At the HSE06 level, CaCrMnP2 in I-4m2 (remark: doubtful: it relaxed to a cell whose proportions differ from the given one's by over 8%; without LO-TO splitting) shows a top optical phonon of 332 cm⁻¹.